Simulation summary

[rev-vdW-DF2 with spin-orbit coupling] 1L-PtS2 on polar 1L α-In2Se3, 2×2 top layer, 30° interlayer rotation, √3×√3 polar bottom layer strained to fit, its intrinsic dipole pointing to PtS2 above its fourfold side (remark: not checked against measurements): conduction band offset ΔE_c (PtS2 minus polar layer) = -0.118 eV, conduction band edge E_c of PtS2 with respect to the vacuum level beneath the polar layer = -5.804 eV
[optB86b-vdW] monolayer HfSe2 on a polar monolayer of CuInP2Se6, √3×√3 on 1×1 cells, rotated by 30°, the polar layer strained to fit, the polar layer's dipole towards HfSe2, which lies on its side with the Cu (remark: not checked against measurements): conduction band offset ΔE_c (HfSe2 minus polar layer) = -0.466 eV, conduction band edge E_c of HfSe2 with respect to the vacuum level beneath the polar layer = -5.355 eV